With binary-encounter-Bethe (BEB) theory on Hartree-Fock orbitals with an ωB97M-V threshold, we obtain for gaseous NiCl2(PH3) (name: dichloro(phosphine)nickel) (remark: not checked against measurements; its ionization threshold is unsure; Hartree-Fock's electronic state may differ from DFT's) an electron-impact TICS at 70 eV of 13.3 Å², an electron-impact TICS at 100 eV of 12.9 Å², an electron-impact TICS at 200 eV of 10.3 Å², an electron-impact TICS at 500 eV of 6.16 Å² and an electron-impact TICS at 1000 eV of 3.79 Å².
With binary-encounter-Bethe (BEB) theory on Hartree-Fock orbitals with an ωB97M-V threshold, we obtain for gaseous Cu(acac)(C2H4) (name: (acetylacetonato)(ethylene)copper) (remark: not checked against measurements; Hartree-Fock's electronic state may differ from DFT's) an electron-impact TICS at 70 eV of 20.1 Å², an electron-impact TICS at 100 eV of 20.5 Å², an electron-impact TICS at 200 eV of 17.8 Å², an electron-impact TICS at 500 eV of 11.3 Å² and an electron-impact TICS at 1000 eV of 7.11 Å².
With binary-encounter-Bethe (BEB) theory on Hartree-Fock orbitals with an ωB97M-V threshold, we obtain for gaseous AlCl(OMe) (name: chloro(methoxo)aluminium) (remark: not checked against measurements) an electron-impact TICS at 70 eV of 10.1 Å², an electron-impact TICS at 100 eV of 9.80 Å², an electron-impact TICS at 200 eV of 7.71 Å², an electron-impact TICS at 500 eV of 4.50 Å² and an electron-impact TICS at 1000 eV of 2.72 Å².
Calculations on gaseous ZnEt(OEt) (name: ethoxo(ethyl)zinc) with binary-encounter-Bethe (BEB) theory on Hartree-Fock orbitals with an ωB97M-V threshold (remark: not checked against measurements) yield an electron-impact TICS at 70 eV of 15.0 Å², an electron-impact TICS at 100 eV of 14.9 Å², an electron-impact TICS at 200 eV of 12.4 Å², an electron-impact TICS at 500 eV of 7.65 Å² and an electron-impact TICS at 1000 eV of 4.78 Å².
With binary-encounter-Bethe (BEB) theory on Hartree-Fock orbitals with an ωB97M-V threshold, we obtain for gaseous SnCl3(NC4H8) (name: trichloro(pyrrolidino)tin) (remark: not checked against measurements) an electron-impact TICS at 70 eV of 23.4 Å², an electron-impact TICS at 100 eV of 22.7 Å², an electron-impact TICS at 200 eV of 17.9 Å², an electron-impact TICS at 500 eV of 10.4 Å² and an electron-impact TICS at 1000 eV of 6.25 Å².
With binary-encounter-Bethe (BEB) theory on Hartree-Fock orbitals with an ωB97M-V threshold, we obtain for gaseous ZnH(vinyl) (name: hydrido(vinyl)zinc) (remark: not checked against measurements) an electron-impact TICS at 70 eV of 8.05 Å², an electron-impact TICS at 100 eV of 7.88 Å², an electron-impact TICS at 200 eV of 6.48 Å², an electron-impact TICS at 500 eV of 4.07 Å² and an electron-impact TICS at 1000 eV of 2.58 Å².
Calculations on gaseous SiBr2 (name: dibromosilylene) with binary-encounter-Bethe (BEB) theory on Hartree-Fock orbitals with an ωB97M-V threshold (remark: not checked against measurements) yield an electron-impact TICS at 70 eV of 11.1 Å², an electron-impact TICS at 100 eV of 10.3 Å², an electron-impact TICS at 200 eV of 7.58 Å², an electron-impact TICS at 500 eV of 4.19 Å² and an electron-impact TICS at 1000 eV of 2.48 Å².
With binary-encounter-Bethe (BEB) theory on Hartree-Fock orbitals with an ωB97M-V threshold, we obtain for gaseous FeF(CO)2 (name: dicarbonylfluoroiron) (remark: not checked against measurements; Hartree-Fock's electronic state may differ from DFT's; a ground state's spin is unsure) an electron-impact TICS at 70 eV of 8.18 Å², an electron-impact TICS at 100 eV of 8.68 Å², an electron-impact TICS at 200 eV of 7.91 Å², an electron-impact TICS at 500 eV of 5.25 Å² and an electron-impact TICS at 1000 eV of 3.36 Å².
With binary-encounter-Bethe (BEB) theory on Hartree-Fock orbitals with an ωB97M-V threshold, we obtain for gaseous CHFClI (name: chlorofluoroiodomethane) (remark: not checked against measurements) an electron-impact TICS at 70 eV of 10.6 Å², an electron-impact TICS at 100 eV of 10.2 Å², an electron-impact TICS at 200 eV of 8.05 Å², an electron-impact TICS at 500 eV of 4.71 Å² and an electron-impact TICS at 1000 eV of 2.85 Å².
Calculations on gaseous SiCl2(OtBu) (name: (tert-butoxo)dichlorosilicon) with binary-encounter-Bethe (BEB) theory on Hartree-Fock orbitals with an ωB97M-V threshold (remark: not checked against measurements) yield an electron-impact TICS at 70 eV of 19.9 Å², an electron-impact TICS at 100 eV of 19.5 Å², an electron-impact TICS at 200 eV of 15.5 Å², an electron-impact TICS at 500 eV of 9.08 Å² and an electron-impact TICS at 1000 eV of 5.49 Å².
With binary-encounter-Bethe (BEB) theory on Hartree-Fock orbitals with an ωB97M-V threshold, we obtain for gaseous RuS3 (name: ruthenium trisulfide) (remark: not checked against measurements; Hartree-Fock's electronic state may differ from DFT's) an electron-impact TICS at 70 eV of 14.7 Å², an electron-impact TICS at 100 eV of 13.9 Å², an electron-impact TICS at 200 eV of 10.8 Å², an electron-impact TICS at 500 eV of 6.20 Å² and an electron-impact TICS at 1000 eV of 3.73 Å².
With binary-encounter-Bethe (BEB) theory on Hartree-Fock orbitals with an ωB97M-V threshold, we obtain for gaseous AlH3(NHMe2) (name: (dimethylamine)trihydridoaluminium) (remark: not checked against measurements) an electron-impact TICS at 70 eV of 12.2 Å², an electron-impact TICS at 100 eV of 11.6 Å², an electron-impact TICS at 200 eV of 8.95 Å², an electron-impact TICS at 500 eV of 5.13 Å² and an electron-impact TICS at 1000 eV of 3.08 Å².